First-principles data

At the optPBE-vdW level, Te2 Ti3 (space group #139) shows a C33 of 40.69 GPa, a C44 of 12.74 GPa and a ν (Hill average) of 0.236.
At the GGA-PBEsol level, In5AlP2As4 (space group R3) shows a C33 of 121.9 GPa, a C44 of 24.31 GPa, a highest zone-center phonon frequency of the computed cell of 374.9 1/cm, a ν (Hill average) of 0.293, a Vickers hardness H_V from an empirical formula of 4.474 GPa and a v_L (polycrystal) of 4.459 km s⁻¹.